First-principles data

r2SCAN+rVV10 gives the reaction 1/2 F2(g) → F(surface) on initially clean diamond(100)-(2×1) with symmetric dimers after adsorption of 7.9 F atoms per nm² (1.01 nm² cell) (remark: this method missed its lab check on metals; r2SCAN+rVV10's magnetism here may be an artefact) an integral reaction energy at this coverage, averaged from zero coverage of -3.97 eV and an interval-averaged reaction energy (coverage from 4.0/nm² to the current coverage) of -3.96 eV. HSE06 predicts that a Si atom (bonded to 5 O at 1.65 to 1.83 Å; 1.8 Å from the defect's centre; 4.7 Å into the amorphous SiO2 from the interface) at an O dangling bond (backed by one Si) (charge -1; 5.8 Å into the amorphous SiO2 from the interface) in a stack of SiO2/Si(110) (remark: one small model of the interface; atoms move off their sites) has a ground-state intrinsic atomic orbital charge q_IAO of Si of 1.79 e. r2SCAN+rVV10 gives SnCl4 adsorbed on amorphous Si3N4 with 4.3 NH2 and 4.3 NH per nm² (1.16 nm² cell) (remark: not checked against measurements; one patch of a glass that a learned potential made; the slab has a lower form) a molecular ΔE_ads (negative for binding) of -1.61 eV. harmonic transition-state theory on optB88-vdW//rev-vdW-DF2 gives the elementary step H2* → 2H* on Ru(0001) with an O precoverage of 11.8 × 10¹⁴ atoms/cm² (1.02 nm² cell) (remark: the same calculation in rev-vdW-DF2 missed its lab check on clean surfaces' barriers) a log₁₀(k_−1/s⁻¹), reverse step, per site with θ = 1 for each reacting adsorbate, T = 300 °C of 9.7 and a log10 of the reactive sticking coefficient at 300 °C, neglecting site blocking by the layer of -4.4. r2SCAN with semicore states gives a Zn atom (bonded to 4 O at 1.93 to 2.04 Å) in amorphous In-Ga-Zn oxide (In:Ga:Zn = 1:1:2) (defect-free, quenched sample 6) (remark: such values missed their lab check; a learned potential made the glass) a ⁶⁷Zn quadrupole coupling C_Q (eQV_zz/h) of 13.7 MHz. B2GP-PLYP-D3(BJ)//ωB97X-D3(BJ) predicts that the gas-phase ion-pair formation e⁻ + TeCl(OMe) → TeCl⁻ + OCH3⁺ (rearranged) + e⁻ (remark: not checked against measurements) has a thermochemical onset at 0 K of 7.13 eV. transition-state theory on r2SCAN+rVV10 gives the reaction SiH2Cl2(g) → SiH2Cl* + Cl* (dissociative adsorption) at neighbouring atoms of two dimers in one row (bare Si and bare Si) on H-terminated Si(001)-(2×1) except at the reaction site (2.36 nm² cell) (remark: this method missed its lab check on barriers) a log10 of the surface reaction rate constant in s⁻¹, starting from the adsorbed state, at 800 °C of 10.3 and a log10 of the surface reaction rate constant in s⁻¹, starting from the adsorbed state, at 1000 °C of 10.6. r2SCAN-D4/SMD//B3LYP-D4 predicts that the aqueous cleavage of the In-O bond of In(OH)2(H2O)-OSn(OH)3 (a cluster model of an oxide of In, Ga, Zn or Sn, such as IGZO or ITO) by acid hydrolysis with H3O⁺ (3 further explicit waters, etchant at 1 mol/L, hydrolysis) (remark: this method missed its lab check; includes the metal's uptake of water; the metal may hold too few waters; forms with a further bridge, which can be much lower, were left out) has a ΔG(separated reactants → reactant complex) at 25 °C of -121.1 kJ mol⁻¹, a G(TS) − ΣG(isolated reactants) for In–O bond cleavage at 25 °C of -75.1 kJ mol⁻¹ and a Gibbs free energy of the product complex relative to the separated reactants at 25 °C of -84.1 kJ mol⁻¹. LAK on r2SCAN geometries gives an In atom (bonded to 6 O; 3.56 Å from the defect) at an O vacancy (charge +2; the missing O was bonded to 3 In and 1 Ga; nearest metals In at 2.0 Å, Ga at 2.2 Å, In at 2.4 Å, In at 2.8 Å and Zn at 3.5 Å) in low-density amorphous InGaZnO4 (4.75 g/cm³) (remark: such values missed their lab check, which had only other elements; a learned potential made the glass) a ¹¹⁵In nuclear quadrupole coupling constant (C_Q) of -259 MHz. ωB97X-D3(BJ) gives gaseous ZrH2Cl2 (name: dichlorodihydridozirconium) a zero-point vibrational energy of 0.390 eV, a lowest harmonic vibrational frequency of 96 cm^-1 and a maximum harmonic wavenumber ν̃_max of 1778 cm^-1. B2GP-PLYP-D3(BJ)//ωB97X-D3(BJ) gives the gas-phase dissociative ionization e⁻ + SiMeCl3 → SiMeCl2 + Cl⁺ + 2 e⁻ (remark: not checked against measurements) a thermochemical onset at 0 K of 17.62 eV. PBEsol + defect scattering theory predicts that rhodium substituting for cobalt in CoSi2 (space group #225) (remark: not checked against measurements) has a dρ_0/dc (c → 0) of 3.60 μΩ cm per at.%.